{"compound": "(Ca, Ta) co-doped monoclinic Hf₀.₅Zr₀.₅O₂ (P21/c) with 6.25% Ca and 12.5% Ta on the cation sites", "system": "stress-free, Hf₁₃Zr₁₃Ta₄Ca₂O₆₄ SQS supercell, one configuration", "method": "r²SCAN+rVV10", "effective coordination number of Ca": 6.8, "mean bond length of Ca [Å]": 2.289, "effective coordination number of O": 3.3, "mean bond length of O [Å]": 2.123}